DFT results

crystal  symmetry  method  remark  E_mix (ref. KHg4Bi3 and KHg4As3, both P4/mmm) [meV atom⁻¹]
KHg4BiAs2  P4mm  r2SCAN  doubtful: the cell and its end members may not have kept one structure  24.55